amorphous InGaZnO₄, O atom (bonded to 1 In, 2 Ga and 1 Zn; 3.88 Å from the defect) at interstitial H (charge +1; as a hydroxyl; nearest metals Ga at 2.5 Å, In at 2.7 Å, In at 2.8 Å, Ga at 3.1 Å and In at 3.1 Å)
functional: r²SCAN
remark: such values missed their lab check; a learned potential made the glass
nuclear quadrupole coupling constant C_Q of ¹⁷O: 3.99 MHz
asymmetry parameter of the nuclear quadrupole interaction: 0.80